When ZrIrB4 (#55) is calculated with DFT (r2SCAN), the zz component of the Ir electric-field-gradient tensor in its principal axis system is 2.08 ×10²¹ V/m² and the EFG asymmetry (Ir) is 0.45.
We ran DFT (r2SCAN) on LiHgGaF6 (#163) and found that its absolute value of eQV_zz/h at the mercury nucleus is 31.6 MHz and its frequency of the uppermost Hg NQR line is 15.8 MHz.
When the 193Ir Mössbauer spectrum of Rh5Ir2Pt (I4/mmm) is calculated with DFT (r2SCAN), the nuclear quadrupole splitting of Ir is -0.14 mm/s, the zz component of the Ir electric-field-gradient tensor in its principal axis system is -0.88 ×10²¹ V/m² and the EFG asymmetry (Ir) is 0.00.
When the 193Ir Mössbauer spectrum of WMnCoIr (Pmmm) is calculated with DFT (r2SCAN), the nuclear quadrupole splitting of Ir is 1.36 mm/s, the zz component of the Ir electric-field-gradient tensor in its principal axis system is 8.16 ×10²¹ V/m² and the EFG asymmetry (Ir) is 0.72.
We ran r²SCAN shifted to the HSE06 gap on LiSbSeS (#9) and found that its refractive index n (λ = 589 nm) is 2.87.
When Zr2TiSn (#123) is calculated with r²SCAN + spin-orbit coupling, the Ti orbital moment for magnetization along the c axis is -0.027 μ_B and the titanium orbital moment m_orb for S ∥ a is -0.032 μ_B.
We ran r²SCAN + spin-orbit coupling on MnPdPt2 (P4/mmm) and found that its Mn orbital moment for magnetization along the c axis is 0.017 μ_B, its Pd orbital moment for magnetization along the c axis is 0.010 μ_B, its Pt orbital moment for magnetization along the c axis is 0.029 μ_B, its manganese orbital moment m_orb for S ∥ a is 0.019 μ_B, its palladium orbital moment m_orb for S ∥ a is 0.000 μ_B and its platinum orbital moment m_orb for S ∥ a is 0.043 μ_B.
We ran DFT (r2SCAN) on Ta3O8 (Pmma) and found that its C12 is 58.6 GPa, its C22 is 599 GPa and its C23 is 60.7 GPa.
When rhombohedral Cr2O3(0001) covered by rhombohedral Ge4As2Te7(0001) is calculated with r²SCAN+rVV10, the interface dipole potential is 0.38 eV.
We ran DFT (r2SCAN) on Cs2LiMn(CN)6 (#12) and found that its depth of the other spin channel's band edge below the valence band maximum is 1.13 eV and its energy separation between the spin-up and spin-down conduction band minima is 2.63 eV.
When Sr4VMoO8 (#12) is calculated with r²SCAN+U shifted to the HSE06 gap, the refractive index n (λ = 589 nm) is 2.11.
We ran DFT (r2SCAN) on the Mössbauer hyperfine parameters of 197Au in AuInSnS3 (#63) and found that its nuclear quadrupole splitting of Au is -4.59 mm/s, its zz component of the Au electric-field-gradient tensor in its principal axis system is -43.3 ×10²¹ V/m² and its EFG asymmetry (Au) is 0.01.
We ran r²SCAN+U+rVV10 on CrH2Br6 (#15) and found that its computed E_gap is 0.87 eV.
When Co4Ir (#87) is calculated with r²SCAN + spin-orbit coupling, the magnetocrystalline anisotropy energy per unit volume is -5.17 MJ/m³ and the magnetic anisotropy energy (MAE) is -0.48 meV per magnetic atom.
We ran r²SCAN + spin-orbit coupling on ZrMnRh4Zn2 (#123) and found that its μ_orb of Mn (spins ∥ b) is 0.024 μ_B and its manganese orbital moment m_orb for S ∥ a is 0.025 μ_B.
When VRu2Pt (#123) is calculated with DFT (r2SCAN), the zz component of the Ru electric-field-gradient tensor in its principal axis system is 1.13 ×10²¹ V/m².
When MgPtO2 (#65) is calculated with DFT (r2SCAN), the daylight transmittance of a 10 nm film is 65 %.
We ran hybrid DFT (HSE06) on CsPbTmBr6 (#149) (remark: 4f levels left out) and found that its computed electronic band gap Eg with SOC included is 3.95 eV and its computed smallest same-k valence-to-conduction gap with SOC is 3.96 eV.
We ran r²SCAN + spin-orbit coupling on Ca2MnNi3Ge4 (#115) and found that its Mn orbital moment for magnetization along the c axis is 0.012 μ_B and its manganese orbital moment m_orb for S ∥ a is 0.014 μ_B.
When the 4H-SiC–amorphous AlN0.6O0.6 interface is calculated with r²SCAN with hybrid band edges (remark: a learned potential made the glass; this method missed its lab check), the valence band offset (VBO, barrier for holes from 4H-SiC into AlN0.6O0.6) is 1.412 eV.
We ran DFT (r2SCAN) on BaMgIr (P4/nmm) and found that its EFG asymmetry (Ir) is 0.00, its absolute value of eQV_zz/h at the iridium nucleus is 141 MHz and its frequency of the uppermost Ir NQR line is 70.5 MHz.
We ran r²SCAN with HSE06 band edges on ZrN on InGaP2(110) (remark: this method failed a lab check: a barrier's change between two contacts on one III–V crystal; this method failed a lab check: a barrier's change between two nitrides or other such compounds on Si or Ge) and found that its Schottky barrier Φn is 0.68 eV and its Schottky barrier Φp is 1.06 eV.
When Ca2PtSb2 (#12) is calculated with r²SCAN+rVV10, the DOS at the Fermi level is 0.29 per eV per atom and the unrenormalised electronic heat capacity coefficient is 3.45 mJ/(mol K²).
When rhombohedral antimony(III) telluride (#166) is calculated with HSE06 + spin-orbit coupling, the intrinsic a-axis thermopower at 600 K is -4 μV K⁻¹ and the intrinsic a-axis thermopower at 900 K is 1 μV K⁻¹.